{"formula": "inverse spinel SnZn2O4", "sg": "No. 74", "xc": "HSE06", "minimum vertical separation between the two lowest conduction bands near the CBM (HSE06, up to 5 eV) [eV]": 3.38}
{"formula": "ZnCa2N2", "sg": "No. 139", "xc": "HSE06", "minimum vertical separation between the two lowest conduction bands near the CBM (HSE06, up to 5 eV) [eV]": 3.13, "larger of the average electron and hole effective masses in HSE06 [m₀]": 1.19, "directional contrast between electrons and holes in HSE06": 2.2}